The reaction P(SiH3)3(g) → P(SiH3)2* + SiH3* (dissociative adsorption) at two bonded surface atoms (bare Ge and bare Ge) on H-terminated Ge(110) except at the reaction site (1.36 nm² surface cell) was studied in r²SCAN+rVV10, where its P-Ge distance at the transition state (a bond that the reaction forms) equals 2.39 Å, its Si-Ge distance at the transition state (a bond that the reaction forms) equals 2.70 Å, its P-Si distance at the transition state (a bond that the reaction breaks) equals 2.48 Å and its lower bound on the transition state's imaginary frequency equals 145 cm-1.

The reaction PH3(g) → PH2* + H* (dissociative adsorption; PH2 goes to the Ge atom and H to the Sn atom) at the two atoms of one dimer (bare Ge and bare Sn) on clean Ge(001)-2x1 (2.56 nm² surface cell) was studied in r²SCAN+rVV10, where its P-Ge distance at the transition state (a bond that the reaction forms) equals 2.35 Å, its H-Sn distance at the transition state (a bond that the reaction forms) equals 2.04 Å, its P-H distance at the transition state (a bond that the reaction breaks) equals 1.72 Å and its lower bound on the transition state's imaginary frequency equals 826 cm-1.

Within r²SCAN+rVV10, the reaction PH3(g) → PH2* + H* (dissociative adsorption) at two bonded surface atoms (bare Ge and bare Ge) on otherwise H-covered Si(110) (1.25 nm² cell) is found to have a P-Ge distance at the transition state (a bond that the reaction forms) of 2.34 Å, a H-Ge distance at the transition state (a bond that the reaction forms) of 1.96 Å, a P-H distance at the transition state (a bond that the reaction breaks) of 1.65 Å and a lower bound on the transition state's imaginary frequency of 881 cm-1.